DFT results

When Si-site Ta at a full 60° dislocation in silicon (Si) (Fd-3m, #227) (Burgers vector 1/2⟨110⟩, line along ⟨110⟩, glide plane (111), core structure: glide set, with a 5/7 ring and its core atoms paired along the line, one defect per 15.4 Å of line) is calculated with r2SCAN meta-GGA (remark: this method missed its lab check), the binding energy to the dislocation (positive if they attract, charge +1) is 2.00 eV and the binding energy to the dislocation (positive if they attract, charge 0) is 1.75 eV.